Calculated properties

Within r2SCAN, TiMo$_2$ intermetallic (space group I4/mmm, #139) is found to have a net magnetization of 0.00 μB/atom.

Within PBEsol, the titanium vanadium carbide TiV$_4$C (space group I4/mmm, #139) is found to have a net magnetization of 0.00 μB/atom.

Within r2SCAN+rVV10, the lithium barium tin sulfide Li$_2$BaSnS$_4$ (space group I$\bar{4}$2m, #121) is found to have a net magnetization of 0.00 μB/atom.

the manganese iron sulfide Mn$_7$Fe$_2$S$_8$ (space group R$\bar{3}$m, #166) was studied in r2SCAN, where its net magnetization equals 0.00 μB/atom.

Within r2SCAN, the calcium lutetium nitride Ca$_2$Lu$_3$N$_4$ (space group R$\bar{3}$m, #166) is found to have a net magnetization of 0.00 μB/atom.

Within r2SCAN, X2-lutetium orthosilicate (space group C2/c, #15) is found to have a net magnetization of 0.00 μB/atom.

Within r2SCAN+rVV10, PtCuBe2 (space group Fm-3m) is found to have a net magnetization of 0.00 μB/atom.

the lanthanum magnesium bismuth oxide LaMgBiO (space group P4/nmm, #129) was studied in HSE06, where its net magnetization equals 0.00 μB/atom.

the lithium zinc gallium arsenide LiZnGaAs$_2$ (space group P$\bar{4}$m2, #115) was studied in r2SCAN, where its net magnetization equals 0.00 μB/atom.

Within HSE06, the strontium niobium nitride SrNb$_2$N$_4$ (space group Pnma, #62) is found to have a net magnetization of 0.00 μB/atom.

Within HSE06, PdSi$_2$O$_5$ (space group Pnma, #62) is found to have a net magnetization of 0.00 μB/atom.

Within HSE06, the sodium lanthanum antimonide Na$_6$LaSb$_3$ (space group R$\bar{3}$m, #166) is found to have a net magnetization of 0.00 μB/atom.

the vanadium molybdenum oxide V$_2$Mo$_2$O$_{11}$ (space group R$\bar{3}$m, #166) was studied in r2SCAN+rVV10, where its net magnetization equals 0.00 μB/atom.

Within r2SCAN+rVV10, the beryllium cadmium zinc arsenide BeCd$_2$ZnAs$_8$ (space group P1, #1) is found to have a net magnetization of 0.00 μB/atom.

Within r2SCAN+rVV10, AgGa3Sb2Te2 (space group P-4m2) is found to have a net magnetization of 0.00 μB/atom.

Within r2SCAN, MgW2O6 (space group P42/mnm) is found to have a net magnetization of 0.00 μB/atom.

Ta2Fe4GaAl (space group P4/mmm) was studied in PBEsol, where its net magnetization equals 0.00 μB/atom.

Within r2SCAN+rVV10, the palladium copper hydride Pd$_4$Cu$_3$H$_3$ (space group I4mm, #107) is found to have a net magnetization of 0.00 μB/atom.

the lithium aluminum silicide Li$_6$Al$_2$Si (space group P$\bar{3}$m1, #164) was studied in PBEsol, where its net magnetization equals 0.00 μB/atom.

Within r2SCAN+rVV10, the hafnium tantalum arsenide HfTaAs$_2$ (space group P$\bar{6}$m2, #187) (remark: the magnetic order is undecided) is found to have a net magnetization of 0.16 μB/atom.

La3Mg (space group P63/mmc) was studied in r2SCAN (remark: the magnetic order is undecided), where its net magnetization equals 0.11 μB/atom.

FeCoNi2 (space group P4/mmm) was studied in r2SCAN, where its net magnetization equals 1.50 μB/atom.

Within HSE06, the lead tin oxide PbSnO$_4$ (space group P2$_1$2$_1$2, #18) is found to have a net magnetization of 0.00 μB/atom.

Tm$_3$O$_4$F (space group C2/c, #15) was studied in r2SCAN (remark: 4f moments left out), where its net magnetization equals 0.00 μB/atom.

Mn$_2$HS (space group Cmcm, #63) was studied in r2SCAN (remark: the magnetic order is undecided), where its net magnetization equals 0.00 μB/atom.

Mg3TeSe2 (space group Cc) was studied in r2SCAN+rVV10, where its net magnetization equals 0.00 μB/atom.

the barium tin sulfide BaSn$_5$S$_6$ (space group Pmn2$_1$, #31) was studied in r2SCAN+rVV10, where its net magnetization equals 0.00 μB/atom.

stumpflite (PtSb) was studied in r2SCAN, where its net magnetization equals 0.00 μB/atom.

the potassium niobium oxide KNbO$_2$ (space group P6$_3$/mmc, #194) was studied in r2SCAN, where its net magnetization equals 0.00 μB/atom.

Within r2SCAN+U, the iron aluminum fluoride FeAlF$_6$ (space group R$\bar{3}$, #148) is found to have a net magnetization of 0.00 μB/atom.

Within HSE06, dimagnesium plumbide (space group P4$_2$/mnm, #136) is found to have a net magnetization of 0.00 μB/atom.

IrSn (space group P6/mmm) was studied in r2SCAN, where its net magnetization equals 0.00 μB/atom.